PBEsol ΔSCF on r2SCAN geometries predicts that a Hf atom (bonded to 6 O at 2.00 to 2.28 Å; 2.1 Å from the defect's centre; 2.8 Å into the orthorhombic Hf0.5Zr0.5O2 from the electrode's outer plane that the polarization points towards) at an O vacancy (3.9 Å into the orthorhombic Hf0.5Zr0.5O2 from the electrode's outer plane that the polarization points towards) in a stack of TiN(111)/o-Hf<sub>0.5</sub>Zr<sub>0.5</sub>O<sub>2</sub>/TiN(111) heterostructure with extra O at an areal density of 5.6 nm⁻² (remark: atoms' shifts narrowly missed their lab check; one small model of the interface; the oxide has a head-to-head domain wall; a final state screened by an electron from the metal, up to 1 eV under the poorly screened one; the oxide's binding energies are probably too high) has a Fermi-referenced Hf 4f binding energy of the solid minus the vacuum-referenced value for HfF<sub>4</sub> gas of -8.76 eV. LAK ΔSCF on r2SCAN geometries gives a Hf atom (bonded to 1 H at 2.00 Å and 5 O at 2.01 to 2.27 Å; bonded to the added H; 3.4 Å into the amorphous HfO2 from the electrode's outer plane) at interstitial H (1.8 Å into the amorphous HfO2 from the electrode's outer plane) in a stack of amorphous HfO2 between TaN(001) electrodes with 4.8 more O per nm² (remark: atoms' shifts narrowly missed their lab check; one small model of the interface; the stack has a lower, rebuilt form; a final state screened by an electron from the metal, up to 1 eV under the poorly screened one; the oxide's binding energies are probably too high) a Fermi-referenced Hf 4f binding energy of the solid minus the vacuum-referenced value for HfF<sub>4</sub> gas of -7.99 eV.